According to PBEsol on HSE06 geometries, the Sc–Ga complex (Sc_Hf–Ga_Hf) in ordered Hf0.5Zr0.5O2 [Pc] (polar orthorhombic phase, Hf and Zr in alternate (001) planes, charge -1, spin 1/2, about C1 symmetry, nucleus: Hf with 7 O at 2.03 to 2.31 Å, 4.7 Å from the atom with the most spin) (remark: this charge is never the stable one) has a N↑ − N↓ in the atom's Voronoi cell of 0.001 electrons.
At the PBEsol on HSE06 geometries level, the C–Ti complex (C_i–Ti_Si) in 4H-SiC (4H polytype, charge -1, spin 1/2, on the quasi-cubic site of Si, about Cs symmetry, nucleus: Si with 4 C at 1.71 to 1.87 Å, 1.71 Å from the atom with the most spin) shows a N↑ − N↓ in the atom's Voronoi cell of 0.010 electrons.
According to PBEsol on HSE06 geometries, a substitutional Hg impurity at the Mg site (Hg_Mg) in periclase (MgO) (charge +2, spin 1, about Oh symmetry, nucleus: Mg with 6 O at 2.05 to 2.16 Å, 3.05 Å from the atom with the most spin, mean of 12 alike) has a N↑ − N↓ in the atom's Voronoi cell of -0.003 electrons.
According to PBEsol on HSE06 geometries, the vacancy–Sn complex (V_Ga–Sn_Ga) in zinc-blende GaAs (charge -1, spin 1/2, about C1 symmetry, nucleus: As with 3 Ga at 2.45 to 2.46 Å, with the most spin) (remark: probably depends on the cell's size; sensitive to the k-mesh) has a N↑ − N↓ in the atom's Voronoi cell of 0.286 electrons.
At the HSE06 level, the Ga–Au complex (Ga_Si–Au_Si) in Si-I (charge +1, spin 1/2, about Cs symmetry, nucleus: Si with 3 Si at 2.33 to 2.37 Å and 1 Au at 2.44 Å, 4.09 Å from the atom with the most spin, mean of 2 alike) shows a N↑ − N↓ in the atom's Voronoi cell of 0.077 electrons, a site-projected net spin of s character (PAW sphere) of 0.003 electrons, a p-projected spin magnetization within the atom's PAW sphere of 0.026 electrons and a d-orbital spin population in the atom's PAW sphere of 0.003 electrons.
At the DD-PBE0 on HSE06 geometries level, the Si–La complex (Si_Hf–La_Hf) in m-HfO2 (charge 0, spin 1/2, about C1 symmetry, nucleus: Si with 5 O at 1.67 to 1.84 Å, part of the defect, 2.99 Å from the atom with the most spin) (remark: a lower, rearranged state exists) shows a N↑ − N↓ in the atom's Voronoi cell of -0.003 electrons.
According to HSE06, a substitutional Pt impurity at the Zr site (Pt_Zr) in monoclinic ZrO2 (charge -1, spin 1/2, about C1 symmetry, nucleus: Pt with 6 O at 1.98 to 2.29 Å, part of the defect and with the most spin) (remark: this charge is never the stable one) has a N↑ − N↓ in the atom's Voronoi cell of 0.662 electrons, a site-projected net spin of s character (PAW sphere) of 0.014 electrons, a p-projected spin magnetization within the atom's PAW sphere of 0.002 electrons and a d-orbital spin population in the atom's PAW sphere of 0.641 electrons.
According to PBEsol on HSE06 geometries, the N–C complex (N_Ge–C_Ge) in diamond-cubic Ge (at the measured lattice, charge -2, spin 1/2, about C1 symmetry, nucleus: Ge with 4 Ge at 2.45 to 2.48 Å, 4.32 Å from the atom with the most spin) (remark: probably depends on the cell's size) has a N↑ − N↓ in the atom's Voronoi cell of 0.030 electrons.
At the r2SCAN on HSE06 geometries level, Zr on La's site next to interstitial H in hexagonal La2O3 [P-3m1] (charge +1, spin 1/2, about C1 symmetry, nucleus: La with 7 O at 2.34 to 2.84 Å, 4.78 Å from the atom with the most spin) (remark: this charge is never the stable one) shows a N↑ − N↓ in the atom's Voronoi cell of 0.006 electrons.
At the r2SCAN on HSE06 geometries level, the Be–Al complex (Be_C–Al_C) in diamond (C) (charge 0, spin 1/2, about Cs symmetry, nucleus: Al with 6 C at 1.87 to 2.22 Å and 1 Be at 1.94 Å, part of the defect, 1.97 Å from the atom with the most spin) shows a N↑ − N↓ in the atom's Voronoi cell of 0.043 electrons.
At the HSE06 level, a substitutional Mo impurity at the Ti site (Mo_Ti) in tetragonal SrTiO3 [I4/mcm] (charge +1, spin 1/2, about C1 symmetry, nucleus: Mo with 6 O at 1.86 to 2.02 Å, part of the defect and with the most spin) (remark: some of the distortion may be the host's own) shows a N↑ − N↓ in the atom's Voronoi cell of 0.706 electrons, a site-projected net spin of s character (PAW sphere) of 0.003 electrons, a d-orbital spin population in the atom's PAW sphere of 0.671 electrons and a f-orbital spin population in the atom's PAW sphere of 0.001 electrons.
According to DD-PBE0 on HSE06 geometries, a substitutional Pt impurity at the Ti site (Pt_Ti) in rutile TiO2 [P42/mnm] (charge +1, spin 1/2, about C1 symmetry, nucleus: Ti with 6 O at 1.82 to 2.12 Å, 2.12 Å from the atom with the most spin) has a N↑ − N↓ in the atom's Voronoi cell of -0.010 electrons.
At the DD-PBE0 on HSE06 geometries level, a substitutional Ti impurity at the Ga site (Ti_Ga) in zinc-blende GaP (charge 0, spin 1/2, about D2 symmetry, nucleus: Ga with 4 P at 2.36 Å, 3.87 Å from the atom with the most spin, mean of 4 alike) shows a N↑ − N↓ in the atom's Voronoi cell of 0.008 electrons.
At the r2SCAN on HSE06 geometries level, the Sb–In complex (Sb_Sn–In_Sn) in rutile SnO2 (charge +1, spin 1/2, about Cs symmetry, nucleus: Sn with 6 O at 2.04 to 2.12 Å, 4.88 Å from the atom with the most spin, mean of 2 alike) shows a N↑ − N↓ in the atom's Voronoi cell of 0.000 electrons.
At the PBEsol on HSE06 geometries level, the Zn–F complex (Zn_Al–F_O) in α-Al2O3 (charge +1, spin 1/2, about C1 symmetry, nucleus: F with 2 Al at 1.89 to 1.96 Å, part of the defect, 2.72 Å from the atom with the most spin) shows a N↑ − N↓ in the atom's Voronoi cell of -0.002 electrons.
According to DD-PBE0 on HSE06 geometries, a substitutional vanadium impurity at the Si site in sinoite (Si2N2O) (charge -1, spin 1, about C1 symmetry, nucleus: Si with 1 O at 1.64 Å and 3 N at 1.67 to 1.74 Å, 3.2 Å from the atom with the most spin) has a N↑ − N↓ in the atom's Voronoi cell of 0.007 electrons.
At the DD-PBE0 on HSE06 geometries level, Os on Si's site in alpha-quartz SiO2 [P3221] (charge +2, spin 1, about C2 symmetry, nucleus: Si with 4 O at 1.58 to 1.74 Å, 3.25 Å from the atom with the most spin, mean of 2 alike) (remark: the ground state is unsure) shows a N↑ − N↓ in the atom's Voronoi cell of 0.005 electrons.
According to PBEsol on HSE06 geometries, the Mg–Cu complex (Mg_Zn–Cu_Zn) in zincite (ZnO) (charge +1, spin 1, about C1 symmetry, nucleus: Cu with 4 O at 1.89 to 1.90 Å, part of the defect and with the most spin) has a N↑ − N↓ in the atom's Voronoi cell of 0.793 electrons.
According to PBEsol on HSE06 geometries, the Ti–C complex (Ti_Si–C_Si) in beta-Si3N4 [P63/m] (charge +1, spin 1/2, about C1 symmetry, nucleus: Si with 4 N at 1.72 to 1.73 Å, 1.72 Å from the atom with the most spin, the lower in isotropic coupling's size of 2 such) has a N↑ − N↓ in the atom's Voronoi cell of 0.011 electrons.
According to PBEsol on HSE06 geometries, the vacancy–P complex (V_In–P_In) in zinc-blende InP [F-43m] (charge 0, spin 1/2, about Cs symmetry, nucleus: In with 4 P at 2.55 to 2.57 Å, 2.55 Å from the atom with the most spin) (remark: a lower, rearranged state exists) has a N↑ − N↓ in the atom's Voronoi cell of 0.005 electrons.
According to r2SCAN on HSE06 geometries, interstitial H next to interstitial O in cubic Y2O3 [Ia-3] (charge 0, spin 1/2, about C1 symmetry, nucleus: Y with 7 O at 2.25 to 2.38 Å, 2.26 Å from the atom with the most spin) (remark: this charge is never the stable one) has a N↑ − N↓ in the atom's Voronoi cell of -0.007 electrons.
According to r2SCAN on HSE06 geometries, the vacancy–F complex (V_O–F_O) in zircon-type ZrSiO4 (charge 0, spin 1/2, about Cs symmetry, nucleus: F with 2 Zr at 2.09 to 2.28 Å and 1 Si at 2.33 Å, part of the defect, 2.33 Å from the atom with the most spin) (remark: this charge is never the stable one) has a N↑ − N↓ in the atom's Voronoi cell of 0.054 electrons.
At the PBEsol on HSE06 geometries level, F on O's site next to interstitial H in HfSiO4 [I41/amd] (charge +1, spin 1/2, about C1 symmetry, nucleus: Hf with 8 O at 2.11 to 2.27 Å, 4.11 Å from the atom with the most spin) (remark: this charge is never the stable one) shows a N↑ − N↓ in the atom's Voronoi cell of 0.007 electrons.
According to r2SCAN on HSE06 geometries, the Mg–B complex (Mg_B–B_N) in hexagonal BN (at the measured lattice, charge +2, spin 1/2, about Cs symmetry, nucleus: Mg with 3 N at 2.15 to 2.18 Å and 1 B at 2.28 Å, part of the defect, 2.28 Å from the atom with the most spin) has a N↑ − N↓ in the atom's Voronoi cell of 0.065 electrons.